KAuCl2 in C2/m / DFT (PBEsol) / volume: 38 Å³ per atom
intermetallic Sr3Pt4Al4 in I-42m, neutral Pt interstitial, 33-atom supercell, referenced to the pure elements / HSE06 hybrid DFT (remark: doubtful: it includes the strain energy of another functional's geometry) / formation energy: 0.4 eV
yttrium scandium antimonide (YScSb2) in Pmmn / r2SCAN meta-GGA / lattice constant a: 4.271 Å / lattice constant b: 6.073 Å / lattice constant c: 8.544 Å / density: 5.655 g/cm³ / mean distance to the nearest neighbour: 2.973 Å / shortest distance between two atoms: 2.945 Å
lead cadmium sulfide (Pb2CdS3) in Cmcm, (001) facet, 5.8-Å-thick slab / HSE12 / theoretical smallest direct gap: 2.759 eV
NbCoSi in F-43m / DFT-LDA / electron effective mass: 0.20 electron masses
AlSCl in P21/m / DFT-LDA / theoretical widest gap near the Fermi level: 3.648 eV / theoretical gap between filled and empty levels: 3.648 eV
intermetallic TaTiFe in Imma / PET-OMat-S (machine-learned potential) / bulk modulus: 174 GPa
MoSi2-type AlCr2, Na atom occupying a Cr lattice site, sublattice concentration 1/18 / r²SCAN+rVV10 / substitution energy: 3.8 eV
In2Al4As5Sb in P3m1 / TASK / theoretical widest gap near the Fermi level: 1.632 eV / theoretical gap between filled and empty levels: 1.632 eV
zirconium tin selenide (Zr2Sn3Se10) in C2/m, freestanding sheet, 1 layer thick / rVV10 / theoretical band gap: 0.6 eV
calcium palladium nitride (Ca4Pd2N) in I4/mmm, F atom occupying a N lattice site, sublattice concentration 1/5 / HSE12s / density of states within about 0.4 eV of the Fermi level: 0.401 states/eV per atom
Y5NiAu4 in P4/mmm, (101) surface, 13.8 Å film / r2SCAN meta-GGA / density of states within about 0.2 eV of the Fermi level: 0.659 states/eV per atom